PBEsol predicts that YScIn2N4 (Cm) has a lowest zone-centre optic mode frequency (negative when imaginary) of 115.4 cm-1. SevenNet-l3i5 (machine-learned potential) predicts that BaMnGe (P4/nmm) (at 2 GPa) (remark: doubtful: it relaxed to a cell whose proportions differ from the given one's by over 8%) has a lowest zone-centre optic mode frequency (negative when imaginary) of 66.29 cm-1. r2SCAN+rVV10 predicts that GeSc$_2$Te$_4$ (No. 166) (under biaxial strain of +1% in the (0001) plane) has a lowest zone-centre optic mode frequency (negative when imaginary) of 43.84 cm-1. WC gives Rb$_2$AlF$_6$ (No. 164) a lowest zone-centre optic mode frequency (negative when imaginary) of 43.22 cm-1. PBEsol predicts that BaSr (No. 65) has a lowest zone-centre optic mode frequency (negative when imaginary) of 31.20 cm-1, an electron-phonon coupling strength λ of 0.219 and an electron mean free path λ (300 K) of 11.69 nm. MACE-MPA-0 (machine-learned potential) gives BaSrZn$_2$O$_2$S$_2$ (No. 156) a lowest zone-centre optic mode frequency (negative when imaginary) of 51.05 cm-1. r2SCAN gives K$_2$CdSnS$_4$ (No. 82) (0.5 GPa) a lowest zone-centre optic mode frequency (negative when imaginary) of 56.88 cm-1, a direction-averaged optical dielectric constant of 4.242, an orientationally averaged refractive index in the long-wavelength limit of 2.059 and a birefringence (n$_e$ − n$_o$) of -0.101. PET-OMat-S (machine-learned potential) predicts that CaCoPtO6 (P312) (on the lattice of CaIrPtO6) has a lowest zone-centre optic mode frequency (negative when imaginary) of 150.7 cm-1.